DFT results

WGe₂ (space group No. 139) was studied in BLYP, where its average DOS within approximately ±0.2 eV of the Fermi level equals 0.344 states/eV per atom and its mean Fermi speed equals 4.282 10⁵ m/s. YFCl₂ (space group No. 194) was studied in r²SCAN+D3(BJ), where its frequency of the lowest Γ-point optical mode (negative values denote imaginary frequencies) equals 23.00 cm^-1.